* Zr₄MnPd in P4/mcc: r²SCAN + SOC magnetocrystalline anisotropy coefficient -0.40 MJ/m³, magnetic anisotropy energy (MAE) -0.30 meV per magnetic atom
* Fe2Rh4ZnAl in P4/mmm: r²SCAN + SOC magnetocrystalline anisotropy coefficient -0.038 MJ/m³, magnetic anisotropy energy (MAE) -0.012 meV per magnetic atom, spin contribution to the magnetization 0.99 T